C interstitial near the nitrided SiO2/4H-SiC interface on the polar faces, 0.6 Å into the amorphous SiO2 from interface 2, the C face, (000-1), of 4H-SiC against nitrided SiO2, bonded to 1 C + 1 O at charge +2, bonded to 1 C + 1 O + 1 Si at charge -2 by HSE06 (remark: one site in one model) -> net spin polarization N↑ − N↓ in charge state +2 0.00 μB, d_min of the C atom (bond to O, q = +2) 1.178 angstrom, net atomic charge on the C atom from IAO population analysis, charge state +2 0.52 e